We ran r2SCAN meta-GGA on Cl occupying the oxygen site in a-InGaZnO₄ cooled from the melt at 270 K/ps (charge +1, as a chloride ion, with Cl bonded to Ga at 2.47 Å, In at 2.50 Å, In at 2.81 Å) (remark: a learned potential made the glass) and found that its highest harmonic vibrational frequency of the defect atoms (host fixed) is 296 1/cm and its net Bader charge of that chlorine atom is -0.68 e.